DFT results

crystal	symmetry	functional	remark	energy of formation [eV/atom]	observed
SrMgRh4	F-43m	r²SCAN	-	-0.2	-
V2Pt3Se5Te5	Cm, monoclinic	r2SCAN+D3(BJ)	-	-0.5	-
SrLa5Ag6 intermetallic	Cmmm, orthorhombic	PBEsol	-	-0.2	-
Mg3AuZn8 intermetallic	R3m, rhombohedral	PET-OMAD-S (machine-learned potential)	-	-0.2	-
In2Al5GaTe3SeS4	Cm, monoclinic	r2SCAN+D3(BJ)	-	-0.7	-
strontium gold bismuth antimonide Sr4Au4BiSb	P4/m, tetragonal	optB88-vdW	doubtful: it includes the strain energy of another functional's geometry	-0.8	-
AlB7N4P4	Cm, monoclinic	OFR2	doubtful: it includes the strain energy of another functional's geometry	-0.4	-
Fe5CoPd3Pt intermetallic	Pmm2, orthorhombic	r²SCAN	-	-0.1	-
La4PtNiPd2 intermetallic	Pmm2, orthorhombic	optB88-vdW	doubtful: it includes the strain energy of another functional's geometry	-0.9	-
Ti2Ta2Ru3Cu intermetallic	R3m, rhombohedral	r2SCAN+D3(BJ)-ATM	doubtful: it includes the strain energy of another functional's geometry	-0.4	-
NaCN	Pnma, orthorhombic	PET-OMat-S+D3(BJ) (machine-learned potential)	doubtful: it relaxed to a cell whose proportions differ from the given one's by over 8%	-0.2	NaCN (cubic, Fm-3m): formation enthalpy -87.49 kJ/mol, or -0.3023 eV/atom
hafnium titanium tantalum germanide HfTiTa2Ge2	I4mm, tetragonal	mBEEF	doubtful: it includes the strain energy of another functional's geometry	-0.5	-
YBi2ScO6	P1	LAK	-	-2.6	-
MnFe7 intermetallic	Cmmm, orthorhombic	r²SCAN	doubtful	0.1	-
TlSbO4	Cmmm	r²SCAN	-	-1.2	-
MgSnSi2O6	C2/c, monoclinic	rev-vdW-DF2	doubtful: it includes the strain energy of another functional's geometry	-2.6	-